Calculations on Ag3Ga6Al in P-3m1, trigonal with r²SCAN yield an absorptive part of the interband relative permittivity at 3 eV of 11 and an absorptive part of the interband relative permittivity at 5 eV of 2.4.
Calculations on K3YSb2Se6 in C2/m, monoclinic with r²SCAN+rVV10 yield an Y–Se nearest-neighbor distance of 2.88 Å, a Sb–Se nearest-neighbor distance of 2.89 Å and a K–Se nearest-neighbor distance of 3.27 Å.
Calculations on RbPaCl6 in R-3m with r²SCAN+rVV10 yield a mean Rb Bader volume of 29.4 Å3, a mean Pa Bader volume of 17.5 Å3 and a mean Cl Bader volume of 33.5 Å3.
Calculations on CaAg6Au6 in Immm, orthorhombic with r²SCAN yield a Ca 3d PDOS at E_F (states/eV/Ca atom) of 0.30, an Ag 4d PDOS at E_F (states/eV/Ag atom) of 0.039 and an Au 5d PDOS at E_F (states/eV/Au atom) of 0.074.
With r²SCAN, we obtain for MgAg3Zn2 in P4/mmm, tetragonal a silver 4d occupation number per atom of 9.9, an Ag 4d-band center vs. E_F (occupied states) of -5.39 eV, a zinc 3d occupation number per atom of 10 and a Zn 3d-band center vs. E_F (occupied states) of -7.82 eV.
Calculations on Cs2TlAl3F12 in R-3m, rhombohedral with r²SCAN yield an Al–F nearest-neighbor distance of 1.75 Å, a Tl–F nearest-neighbor distance of 2.71 Å and a Cs–F nearest-neighbor distance of 3.01 Å.
Calculations on C8H5F3O2 in P2_1/c, monoclinic with r²SCAN+rVV10 yield a Bader partial charge averaged over C sites of 0.43 e, a Bader partial charge averaged over H sites of 0.21 e, a Bader partial charge averaged over O sites of -1.24 e and a Bader partial charge averaged over F sites of -0.68 e.
Calculations on K2Ag2SnTe4 in Fmm2, orthorhombic with r²SCAN+rVV10 yield a valence-band separation E_v1 − E_v2 of 0.26 eV.
Calculations on Ni(C2H8N2)(C2O4) in C2/m, monoclinic with r²SCAN+rVV10 yield a valence-band density-of-states effective mass of 9.1 mₑ, an effective density of states in the valence band at 300 K of 6.9e+20 per cm³ and an E(VB) − E(VB−1) in the spin channel of the valence-band maximum of 0.53 eV.
With r²SCAN, we obtain for ScZr2P3 in Pnma a Sc 3d PDOS at E_F (states/eV/Sc atom) of 0.43, a Zr 4d PDOS at E_F (states/eV/Zr atom) of 0.65 and a P 3p PDOS at E_F (states/eV/P atom) of 0.11.
With r²SCAN shifted to the HSE06 gap+SOC, we obtain for Pb2B5O9I in Pnn2, orthorhombic a direct absorption onset at α = 1 μm⁻¹ of 3.47 eV, a computed absorption onset relative to the band gap of 0.04 eV, a direct absorption onset at α = 10 μm⁻¹ of 3.52 eV, an absorption coefficient at 589 nm from direct transitions of 0.00 per μm and a maximum theoretical PV efficiency for a 0.5-micrometer-thick absorber (direct absorption only) of 1.4 %.
With r²SCAN, we obtain for Y2Cr3O12 in Fddd, orthorhombic a formation energy of -2.5 eV per atom.